Simulation summary

[DFT (PBEsol)] single-layer CuYP2S6 with the CuInP2S6 structure, in a form with the mobile ion in the middle plane, moved towards the other metal, on the polar form's lattice (remark: not checked against measurements): energy relative to the polar form = 107.92 meV per 10-atom cell
[DFT-LDA] a CuInP2S6-type monolayer of CuLaP2Se6, in a form with the mobile ion in the middle plane, moved towards the phosphorus, on the polar form's lattice (remark: not checked against measurements): energy relative to the polar form = 132.37 meV per 10-atom cell